First-principles data

When a neutral Ti-on-Zr antisite in ZrTiC2 (R-3m) (28-atom cell) is calculated with revPBE, the mean density of states in a window of roughly ±0.4 eV centred on E_F is 0.165 states/eV per atom.
When Al4As3Sb (R3m) is calculated with PET-MAD-S 1.6+D3(BJ) (machine-learned potential), the isotropic shear modulus μ (Hill approximation) is 35.97 GPa, the Hill Young's modulus E_H is 91.09 GPa, the stiffness matrix element C11 is 118.0 GPa, the stiffness matrix element C12 is 41.08 GPa, the stiffness matrix element C13 is 33.36 GPa and the stiffness matrix element C33 is 132.8 GPa.